DFT results

Ta2N [P-31m], B interstitial defect (B_i), most stable site, B taken from α-rhombohedral B by RPBE on rescaled r²SCAN geometries (remark: not checked against measurements; the lowest interstitial has a host atom off its site, which may take a high barrier to reach; in the undisturbed crystal it would dissolve less, bind to vacancies more strongly and perhaps move faster) → solution energy (without zero-point energy) 0.17 eV